DFT results

cubic HfTiMoNi (F-43m, no. 216), neutral point defect V_Hf, 32-atom supercell, referenced to the pure elements by HSE06 (remark: doubtful: it includes the strain energy of another functional's geometry) => energy of formation 4.1 eV
rhombohedral Ag4Mn3Te8 (R-3m, no. 166) by LDA => DOS near EF (about ±0.4 eV) 0.521 states/eV per atom, spin polarisation of the electronic states near the Fermi level 36.79 %, maximum site-projected spin moment 4.034 μB
orthorhombic ScCoP (Pnma, no. 62), neutral point defect H_i, 24-atom simulation cell by PBEsol => DOS near EF (about ±0.4 eV) 0.639 states/eV per atom
cubic Ba2UCoO6 (Fm-3m, no. 225) by HSE06 (remark: doubtful) => DOS near EF (about ±0.4 eV) 0.362 states/eV per atom, spin polarisation of the electronic states near the Fermi level -100 %
rhombohedral CoRhF6 (R-3, no. 148), (11-20) surface plane, 9.9 Å thick film by HSE06 => electron affinity 7.5 eV
monoclinic SbSeCl (C2/m, no. 12), two-dimensional structure, layer count 1 by mTASK => ionisation energy 6.2 eV
monoclinic Sn2Sb3O10 (C2/m, no. 12) by r2SCAN => E_f -1.5 eV per atom
KOsOBr4, point defect Na_K in a sheet, 1 of 4 replaced by HSE06 (remark: doubtful: this k-mesh is coarse for a metal) => electron work function 6.8 eV
AlB3PSb3 (Pm) by HSEsol => calculated band gap 0.0 eV
Ni3Au2Zn3 (P-4m2) by PET-OMat-S (machine-learned potential) => C44 50.17 GPa, ν_VRH 0.373
monoclinic RbSc5Te4Se4 (Cm, no. 8) by SOGGA (remark: doubtful: it includes the strain energy of another functional's geometry) => E_f -1.4 eV per atom
FeCoZn (I4mm), (110) surface, 10.1 Å film by HSE06 => electron work function 4.9 eV
tetragonal Zr8CuNiGa2 (P422, no. 89) by r2SCAN => calculated band gap 0.0 eV
cubic AgIn2 (Fm-3m, no. 225), neutral point defect V_In, 24-atom simulation cell by HISS => DOS near EF (about ±0.4 eV) 0.311 states/eV per atom
TiRuRhZn, thin (110)-oriented layer, approximately 9 Å thick by PBEsol => electron work function 4.7 eV
monoclinic ordered RbAl0.5In0.5BiH (Pm, no. 6) by MACE-MPA-0 (machine-learned potential) => E_mix (ref. RbInBiH and RbAlBiH, both P3m1) 4.205 meV per atom
hexagonal W5Mo2C7 (P-6m2, no. 187) by PET-OMAD-S (machine-learned potential) => bulk modulus B0 355 GPa
HfTi3VN5 (Cm) by mBEEF => DOS near EF (about ±0.4 eV) 0.397 states/eV per atom
orthorhombic CuPt2NiAl4 (Pmmm, no. 47) by HSE06 => E_f -0.8 eV per atom
tetragonal ordered AlP0.2Sb0.8 (I-4, no. 82), neutral point defect V_P, 40-atom simulation cell by r2SCAN => mean outward relaxation of the nearest neighbours around the defect -0.266 angstrom
mcbirneyite (Cu3V2O8) by r2SCAN => maximum site-projected spin moment 0.687 μB
rhombohedral BSe (R3m, no. 160), two-dimensional structure, 4 ML by HISS => calculated minimum direct band gap 4.317 eV
trigonal Ta2CrSe4Te2 (P3m1, no. 156), point defect Cl_Se (site 4 of 4), with 6.25% chlorine by HSE06 => maximum site-projected spin moment 3.323 μB
monoclinic Ag2HfS2Te (C2/m, no. 12) by PBEsol => volume per atom 24 Å³/atom